| Compound | Space group | Case | Functional | Result |
|---|---|---|---|---|
| antifluorite diiridium phosphide | - | P(2p3/2) photoemission peak | HSE06 hybrid DFT | binding energy with respect to E_F 130.70 eV |
| Ca2Pt2Al | C2/c | Ca 2p3/2 core level | HSE06 hybrid DFT | binding energy with respect to E_F 345.03 eV |
| Y₅Ge₄ | Cmce | Ge(3d) photoemission peak, reference: germanium, in space group 227 | r2SCAN meta-GGA | binding energy with respect to E_F 27.87 eV; shift in binding energy -1.49 eV; initial-state component of the XPS chemical shift -1.24 eV; screening correction to the initial-state core-level shift -0.24 eV |
| La2MgNi2 | P4/mbm | La 3d5/2 core level | HSE06 hybrid DFT | binding energy with respect to E_F 826.73 eV |
| cobalt digermanide | Cmce | Ge(3d) photoemission peak, reference: germanium, in space group 227 | r2SCAN meta-GGA | binding energy with respect to E_F 28.87 eV; shift in binding energy -0.49 eV; initial-state component of the XPS chemical shift -0.11 eV; screening correction to the initial-state core-level shift -0.38 eV |
| Hf₃Ge₂ | P4/mbm | Ge(3d) photoemission peak, reference: germanium, in space group 227 | r2SCAN meta-GGA | binding energy with respect to E_F 28.28 eV; shift in binding energy -1.08 eV; initial-state component of the XPS chemical shift -0.83 eV; screening correction to the initial-state core-level shift -0.25 eV |
| Zr₂Nb₂C₃ | C2/m | Zr(3d) photoemission peak, reference: zirconium, in space group 194 | r2SCAN meta-GGA | binding energy with respect to E_F 179.01 eV; shift in binding energy 0.21 eV; initial-state component of the XPS chemical shift -0.29 eV; screening correction to the initial-state core-level shift 0.50 eV |
| La₃HfSb₅ | P6₃/mcm | Sb(3d) photoemission peak, reference: antimony, in space group 166 | r2SCAN meta-GGA | binding energy with respect to E_F 527.21 eV; shift in binding energy -0.99 eV; initial-state component of the XPS chemical shift -1.09 eV; screening correction to the initial-state core-level shift 0.10 eV |
| Pt2Si | P-62m | Si 2p core level, reference: silicon, in space group 227 | r2SCAN meta-GGA | binding energy with respect to E_F 100.09 eV; shift in binding energy 1.30 eV; initial-state component of the XPS chemical shift 1.49 eV; screening correction to the initial-state core-level shift -0.19 eV |
| Ta₅As₄ | I4/m | Ta(4f) photoemission peak, reference: tantalum, in space group 229 | r2SCAN meta-GGA | binding energy with respect to E_F 22.58 eV; shift in binding energy 0.98 eV; initial-state component of the XPS chemical shift 0.87 eV; screening correction to the initial-state core-level shift 0.11 eV |
| D022 tantalum trialuminide | I4/mmm | Ta(4f7/2) photoemission peak | HSE06 hybrid DFT | binding energy with respect to E_F 22.22 eV |
| La3Ta2N6 | I4/mmm | La 3d5/2 core level | HSE06 hybrid DFT | binding energy with respect to E_F 826.72 eV |